DFT results

HSE06 run on ScTlGeCl6 in P312, (11-20) surface, 6.7 Å film finished: theoretical band gap = 4.68 eV
rVV10 run on Ga4Al4Se7S in P3m1, neutral Se-on-Ga antisite (site 3 of 4), 48-atom cell (remark: doubtful: the moment doesn't fit the electron count, so bands are partly filled on this k-mesh) finished: theoretical largest energy gap near the Fermi level = 0.816 eV, theoretical electronic gap between occupied and empty levels = 0.000 eV